Simulation summary

## Ni2TiSn (space group Fm-3m)
r²SCAN+rVV10 results
elongation of the equilibrium shape: 1
flatness of the equilibrium shape: 1
mean surface energy of the equilibrium shape: 1.94 J/m²
formation energy of a 5 nm particle: -0.246 eV per atom
sphericity of the equilibrium shape: 0.96